Crystal & Functional & Remark & Segregation energy from the same defect in bulk TiN (negative if bound) [eV] \\
\hline
diffusion of the pair of substitutional F and a vacancy on N sites along the Σ5 (310)[001] symmetric tilt grain boundary in rock-salt TiN & r²SCAN & not checked against measurements & -1.89 \\